Simulation summary

| compound | symmetry | method | result |
|---|---|---|---|
| orthorhombic SnPbNF | Amm2 | SCAN | hole eff. mass (directional harmonic avg.) 0.692 m_e |
| Mo4S3Se2Te3 | Pm | PBE+D3(BJ) | hole eff. mass (directional harmonic avg.) 1.403 m_e |
| ZrSi7C8 | P3m1 | GFN1-xTB (tight binding) | hole eff. mass (directional harmonic avg.) 1.273 m_e; elastic stiffness coefficient c11 359.8 GPa; elastic stiffness coefficient c12 114.1 GPa; elastic stiffness coefficient c13 81.10 GPa; elastic stiffness coefficient c33 366.8 GPa |
| CdI2-type SnSe2 | - | PBE+D3(BJ) | hole eff. mass (directional harmonic avg.) 0.549 m_e |